When the (20-21) surface of chromium cobalt beryllium boride Cr3CoBe3B2 (P-62m, #189) is calculated with DFT (PBEsol), the surface energy is 3.3 J/m².
When the (10-11) surface of vanadium tungsten carbide V2WC3 (P6_3/mmc, #194) is calculated with r2SCAN meta-GGA, the surface energy is 3.1 J/m².
We ran r2SCAN+rVV10 on the (1-10) surface of NF3 (P-1) and found that its surface energy is 0.1 J/m².
We ran r2SCAN+rVV10 on the AsCdSb (110) surface (I2_12_12_1, #24) (remark: may be polar) and found that its surface energy is 0.8 J/m².
We ran r2SCAN meta-GGA on the (11-21) surface of CsTlBa2V2O8 (P3) (remark: perhaps lowered by a distortion) and found that its surface energy is 0.5 J/m².
We ran r2SCAN+rVV10 on the F6NbO2 (211) surface (Immm, #71) (remark: perhaps lowered by a distortion) and found that its surface energy is 0.1 J/m².
When the (10-11) surface of Ba-Mg-Be compound BaMgBe4 (P6/mmm, #191) is calculated with DFT (PBEsol), the surface energy is 0.9 J/m².
We ran r2SCAN meta-GGA on the (001) surface of BaFe2As2 (barium iron arsenide) (I4/mmm, #139) and found that its surface energy is 0.7 J/m².